Li2 Nb1 O6 Ta1 (R-3), (0001)-plane biaxial strain: +3.6% by GW (G0W0@PBE) => calculated energy gap 3.85 eV
Fe2CoNi (Cmmm) by DFT-PBEsol => cell parameter a 5.012 Å, cell length b 6.936 Å, lattice constant c 2.488 Å, theoretical density 8.804 g/cm³, mean nearest-neighbour distance 2.475 Å
Ge1 O2 Ta2, 2D sheet by DFT-PBEsol => mean nearest-neighbour distance 2.064 Å, geometric thickness (center to center of the outermost atoms) 6.934 Å, cell parameter a 3.012 Å, Ta-site bond length averaged over the 2 nearest neighbours 1.886 Å
wurtzite beryllium monosulfide by DFT-PBEsol => static εr 7.2